At the PBEsol on HSE06 geometries level, a Ta dopant on a Si site in 4H-silicon carbide (4H polytype, charge 0, spin 1/2, on the quasi-cubic site of Si, about C1 symmetry, nucleus: Si with 4 C at 1.85 to 1.89 Å, 3.18 Å from the atom with the most spin, mean of 2 alike) (remark: not fully relaxed) shows a Voronoi spin population of the atom of 0.014 electrons.
At the DD-PBE0 on HSE06 geometries level, Sc on Al's site next to Si on Al's site in wurtzite AlN [P63mc] (charge 0, spin 1/2, about C1 symmetry, nucleus: Sc with 4 N at 2.05 to 2.13 Å, part of the defect and with the most spin) shows a Voronoi spin population of the atom of 0.358 electrons.
At the DD-PBE0 on HSE06 geometries level, a defect pair of a Zr dopant on a Hf site and Cu in an interstitial position in monoclinic hafnia (charge 0, spin 1/2, about C1 symmetry, nucleus: Hf with 7 O at 2.04 to 2.25 Å, 3.41 Å from the atom with the most spin) (remark: this charge is never the stable one) shows a Voronoi spin population of the atom of 0.012 electrons.
According to PBEsol on HSE06 geometries, a defect pair of an Al dopant on a Hf site and a Si dopant on a Hf site in ordered Hf0.5Zr0.5O2 [Pc, #7] (polar orthorhombic phase, Hf and Zr in alternate (001) planes, charge 0, spin 1/2, about C1 symmetry, nucleus: Si with 4 O at 1.67 to 1.70 Å, part of the defect, 2.86 Å from the atom with the most spin) (remark: a lower, rearranged state exists) has a Voronoi spin population of the atom of -0.001 electrons.
At the DD-PBE0 on HSE06 geometries level, a defect pair of a substitutional Bi dopant and a substitutional Se dopant in diamond cubic silicon [Fd-3m, #227] (charge 0, spin 1/2, about C3v symmetry, nucleus: Bi with 3 Si at 2.62 to 2.63 Å and 1 Se at 3.16 Å, part of the defect, 3.86 Å from the atom with the most spin) (remark: probably depends on the cell's size) shows a Voronoi spin population of the atom of 0.008 electrons.
According to DD-PBE0 on HSE06 geometries, a Ti dopant on a La site in hexagonal lanthana [P-3m1, #164] (charge +2, spin 1/2, about Cs symmetry, nucleus: La with 7 O at 2.35 to 2.83 Å, 4.98 Å from the atom with the most spin, mean of 2 alike) has a Voronoi spin population of the atom of 0.000 electrons.
At the DD-PBE0 on HSE06 geometries level, a defect pair of a F dopant on an O site and a Ga dopant on a Sn site in rutile stannic oxide [P4_2/mnm, #136] (charge +1, spin 1/2, about Cs symmetry, nucleus: Sn with 6 O at 2.05 to 2.09 Å, 4.86 Å from the atom with the most spin, mean of 2 alike) shows a Voronoi spin population of the atom of 0.000 electrons.
At the DD-PBE0 on HSE06 geometries level, Mn in an interstitial position in zinc-blende Si0.5Ge0.5 (an ordered alloy, charge +1, spin 2, about C3v symmetry, nucleus: Ge with 4 Si at 2.39 to 2.47 Å and 1 Mn at 2.83 Å, 2.83 Å from the atom with the most spin, mean of 3 alike) shows a Voronoi spin population of the atom of -0.004 electrons.
At the PBEsol on HSE06 geometries level, a Pd dopant on a Zr site in baddeleyite (zirconium dioxide) (charge +1, spin 1/2, about C1 symmetry, nucleus: Zr with 7 O at 2.05 to 2.36 Å, 2.36 Å from the atom with the most spin) (remark: a lower, rearranged state exists) shows a Voronoi spin population of the atom of -0.009 electrons.
At the PBEsol on HSE06 geometries level, a defect pair of a Hf dopant on an Al site and a Zr dopant on an Al site in α-aluminum oxide (charge +1, spin 1/2, about C3 symmetry, nucleus: Hf with 6 O at 2.00 to 2.13 Å, part of the defect, 2.75 Å from the atom with the most spin) shows a Voronoi spin population of the atom of 0.258 electrons.
According to HSE, a Sn dopant on a P site in zinc-blende gallium(III) phosphide (charge +1, spin 1, about C3v symmetry, nucleus: Sn with 4 Ga at 2.53 to 2.65 Å, part of the defect and with the most spin) (remark: the ground state is unsure) has a Voronoi spin population of the atom of 0.560 electrons, a l = 1 component of the spin population in the atom's PAW sphere of 0.375 electrons, a d-projected spin magnetization within the atom's PAW sphere of 0.011 electrons and a f-orbital spin population in the atom's PAW sphere of 0.001 electrons.
At the PBEsol on HSE06 geometries level, W in an interstitial position in zinc-blende gallium(III) arsenide (charge +1, spin 1/2, about C3v symmetry, nucleus: Ga with 4 As at 2.44 to 2.48 Å, 4.68 Å from the atom with the most spin, mean of 6 alike) shows a Voronoi spin population of the atom of 0.001 electrons.